First-principles data

We ran hybrid DFT (HSE06) on Y2TiN3 (Cmmm) and found that its calculated energy gap is 0.0 eV.